Task: estimate the PBE result for a (001) slab of Mg2MnB6 (C2/m) (6.2-Å-thick slab).
Answer: net magnetic moment 0.3 μB/atom